CCSD(T) with measured sublimation enthalpies predicts that the reaction MoO2Br2(g) + 3 SiH4(g) → Mo(s) + SiBr2(g) + 2 SiO(g) + 6 H2(g) has a ΔH_298K for the reaction of 1.99 eV.
ωB97M(2) with measured sublimation enthalpies gives the reaction Ru(C6H6)(chd)(g) → Ru(s) + 2 C6H6(g) + H2(g) (chd: 1,3-cyclohexadiene) (remark: the same calculation in ωB97M-V missed its lab check) a ΔH_298K for the reaction of -0.48 eV.